Simulation summary

With DD-PBE0, we obtain for an H2O impurity (one molecule, intact or as two OH) in amorphous 2:1:2 In-Ga-Zn oxide (at a site beside a void where it rests at charge 0 as two hydroxyls, with O bonded to In at 2.11 Å, In at 2.22 Å, and O bonded to Ga at 1.85 Å, In at 2.16 Å) (remark: a learned potential made the glass; not checked against measurements, and a related check on crystals missed; one site in one model) an energy as two hydroxyls less that as the whole molecule of -0.34 eV. With HSE, we obtain for one added water molecule (whole or as two hydroxyls) in amorphous In-Ga oxide (In:Ga = 1:2) (at a site beside a void where it rests at charge 0 as two hydroxyls, with O bonded to Ga at 1.84 Å, Ga at 1.94 Å, and O bonded to Ga at 1.93 Å, Ga at 2.01 Å) (remark: a learned potential made the glass; not checked against measurements, and a related check on crystals missed; one site in one model) an energy as two hydroxyls less that as the whole molecule of -0.92 eV. Calculations on one added water molecule (whole or as two hydroxyls) in amorphous Ga2O3 (at a site beside a void where it rests at charge 0 as a whole molecule, with O bonded to Ga at 2.20 Å) with HSE06 (relaxed in HSE06) (remark: a learned potential made the glass; not checked against measurements, and a related check on crystals missed; one site in one model) yield an energy as two hydroxyls less that as the whole molecule of 0.13 eV. Calculations on an H2O impurity (one molecule, intact or as two OH) in amorphous 5:1:6 In-Ga-Zn oxide (mean over sites beside voids) with HSE (remark: a learned potential made the glass; not checked against measurements, and a related check on crystals missed) yield an energy as two hydroxyls less that as the whole molecule of -0.52 eV. With HISS, we obtain for one added water molecule (whole or as two hydroxyls) in amorphous Ga-Zn oxide (Ga:Zn = 1:5) (at a site beside a void where it rests at charge 0 as two hydroxyls, with O bonded to Ga at 1.89 Å, Zn at 1.98 Å, and O bonded to Zn at 1.95 Å, Zn at 2.02 Å, Zn at 2.11 Å) (remark: a learned potential made the glass; not checked against measurements, and a related check on crystals missed; one site in one model) an energy as two hydroxyls less that as the whole molecule of -1.60 eV. With r²SCAN, we obtain for one added water molecule (whole or as two hydroxyls) in amorphous In-Ga oxide (In:Ga = 3:1) (at a site beside a void where it rests at charge 0 as two hydroxyls, with O bonded to Ga at 1.85 Å, In at 2.14 Å, and O bonded to In at 2.13 Å, In at 2.63 Å) (remark: a learned potential made the glass; not checked against measurements, and a related check on crystals missed; one site in one model) an energy as two hydroxyls less that as the whole molecule of -0.09 eV. With r²SCAN, we obtain for a water interstitial (H2O or 2 OH) in a-InGaZnO4 (low density, 4.75 g cm⁻³) (at a site beside a void where it rests at charge 0 as two hydroxyls, with O bonded to Ga at 1.84 Å, In at 2.45 Å, and O bonded to Zn at 1.92 Å, In at 2.25 Å) (remark: a learned potential made the glass; not checked against measurements, and a related check on crystals missed; one site in one model) an energy as two hydroxyls less that as the whole molecule of -0.37 eV. Calculations on an H2O impurity (one molecule, intact or as two OH) in amorphous 3:1:2 In-Ga-Zn oxide (at a site beside a void where it rests at charge 0 as two hydroxyls, with O bonded to In at 2.19 Å, In at 2.21 Å, In at 2.27 Å, and O bonded to Zn at 2.03 Å, In at 2.10 Å) with HSE06 (relaxed in HSE06) (remark: a learned potential made the glass; not checked against measurements, and a related check on crystals missed; one site in one model; includes a lasting rearrangement of the glass) yield an energy as two hydroxyls less that as the whole molecule of -1.18 eV. Calculations on one added water molecule (whole or as two hydroxyls) in amorphous In-Zn oxide (In:Zn = 1:5) (mean over sites beside voids) with r²SCAN (remark: a learned potential made the glass; not checked against measurements, and a related check on crystals missed) yield an energy as two hydroxyls less that as the whole molecule of -0.89 eV. With HSE06 (relaxed in HSE06), we obtain for an H2O impurity (one molecule, intact or as two OH) in amorphous 10:1:1 In-Ga-Zn oxide (at a site beside a void where it rests at charge 0 as two hydroxyls, with O bonded to In at 2.26 Å, In at 2.32 Å, In at 2.33 Å, and O bonded to In at 2.15 Å, In at 2.18 Å) (remark: a learned potential made the glass; not checked against measurements, and a related check on crystals missed; one site in one model) an energy as two hydroxyls less that as the whole molecule of -0.80 eV. With DD-PBE0, we obtain for one added water molecule (whole or as two hydroxyls) in amorphous In-Ga oxide (In:Ga = 2:1) (at a site beside a void where it rests at charge 0 as two hydroxyls, with O bonded to Ga at 1.88 Å, Ga at 1.98 Å, and O bonded to In at 2.14 Å, In at 2.20 Å) (remark: a learned potential made the glass; not checked against measurements, and a related check on crystals missed; one site in one model) an energy as two hydroxyls less that as the whole molecule of -0.15 eV. With HSE, we obtain for one added water molecule (whole or as two hydroxyls) in amorphous In-Ga-Zn oxide (In:Ga:Zn = 1:3:2) (at a site beside a void where it rests at charge 0 as two hydroxyls, with O bonded to Zn at 2.09 Å, In at 2.27 Å, In at 2.31 Å, and O bonded to Ga at 2.00 Å, Ga at 2.05 Å) (remark: a learned potential made the glass; not checked against measurements, and a related check on crystals missed; one site in one model) an energy as two hydroxyls less that as the whole molecule of -0.07 eV. With r²SCAN, we obtain for an H2O impurity (one molecule, intact or as two OH) in amorphous 4:2:3 In-Ga-Zn oxide (at a site beside a void where it rests at charge 0 as two hydroxyls, with O bonded to Zn at 2.12 Å, In at 2.18 Å, In at 2.21 Å, and O bonded to In at 2.19 Å, In at 2.25 Å, In at 2.43 Å) (remark: a learned potential made the glass; not checked against measurements, and a related check on crystals missed; one site in one model) an energy as two hydroxyls less that as the whole molecule of -0.78 eV. With r²SCAN, we obtain for an H2O impurity (one molecule, intact or as two OH) in amorphous 3:2:1 In-Ga-Zn oxide (at a site beside a void where it rests at charge 0 as two hydroxyls, with O bonded to Ga at 1.85 Å, In at 2.07 Å, and O bonded to Ga at 1.98 Å, In at 2.22 Å, In at 2.53 Å) (remark: a learned potential made the glass; not checked against measurements, and a related check on crystals missed; one site in one model) an energy as two hydroxyls less that as the whole molecule of -0.53 eV. With r²SCAN, we obtain for one added water molecule (whole or as two hydroxyls) in amorphous In-Zn oxide (In:Zn = 1:3) (at a site beside a void where it rests at charge 0 as two hydroxyls, with O bonded to Zn at 2.00 Å, Zn at 2.20 Å, In at 2.30 Å, and O bonded to Zn at 2.04 Å, Zn at 2.15 Å, Zn at 2.19 Å) (remark: a learned potential made the glass; not checked against measurements, and a related check on crystals missed; one site in one model; includes a lasting rearrangement of the glass) an energy as two hydroxyls less that as the whole molecule of -0.11 eV. With HISS, we obtain for an H2O impurity (one molecule, intact or as two OH) in amorphous 1:1:2 In-Ga-Zn oxide (at a site beside a void where it rests at charge 0 as two hydroxyls, with O bonded to Ga at 1.85 Å, Zn at 2.07 Å, and O bonded to Zn at 2.03 Å, In at 2.19 Å, Zn at 2.44 Å) (remark: a learned potential made the glass; not checked against measurements, and a related check on crystals missed; one site in one model) an energy as two hydroxyls less that as the whole molecule of -0.47 eV. With r²SCAN, we obtain for one added water molecule (whole or as two hydroxyls) in amorphous Ga-Zn oxide (Ga:Zn = 1:2) (at a site beside a void where it rests at charge 0 as two hydroxyls, with O bonded to Ga at 1.92 Å, Zn at 2.13 Å, Zn at 2.16 Å, and O bonded to Ga at 1.86 Å, Zn at 2.16 Å) (remark: a learned potential made the glass; not checked against measurements, and a related check on crystals missed; one site in one model) an energy as two hydroxyls less that as the whole molecule of -0.15 eV.